DFT results

bare monoclinic HfO2(-111), band of the symmetric Mo-F stretch of F bonded to Mo (one mode per cell) at the reacting site after the step MoF6 → MoF5* + F*, 1.3 nm² cell by rev-vdW-DF2 (remark: such values missed their lab check in r2SCAN+rVV10; other bonds also changed, which the equation doesn't show; the product may have lower forms) => band position (harmonic approximation) 677 cm-1
hydroxylated rutile SnO2(110) with 4.7 terminal and 4.7 bridging OH per nm², S atom (in CH3O3S; bonded to 3 O and C; accepting an H bond from O) of the adsorbed product of the step OH* + MeSO3H → O3SMe* + H2O, coverage 0.78 per nm² by PBEsol ΔSCF on r2SCAN+rVV10 geometries (remark: not checked against measurements; the product may have lower forms) => S 2p3/2 core-level shift relative to S bonded to 3 O and C in gas-phase MeSO3H -1.45 eV
added fluorine atom in amorphous W2C, mean over cells, without zero-point energy by r2SCAN (remark: not checked against measurements; the glass itself settled at a site, which makes this unsure; a most stable site has a host atom moved to another place, and a lower one may have been missed; the search's rougher settings may have chosen the wrong site or path; the chain of hops may not join up in DFT; an unconverged hop may be higher; for H in metallic glasses such barriers are mostly above the measured ones; a learned potential made the glass) => activation energy for diffusion 2.81 eV
gas-phase conversion of Si(CH3)3(NH2) to Si(CH3)2(NH2)2 via protonolysis by NH3 with release of CH4 by ωB97X-D3(BJ) => entropy change from separated reactants to the transition state on the singlet potential energy surface at 298 K and 1 bar -159.6 J/(mol K), ΔZPE‡ (singlet, relative to separated reactants) 0.6 kJ/mol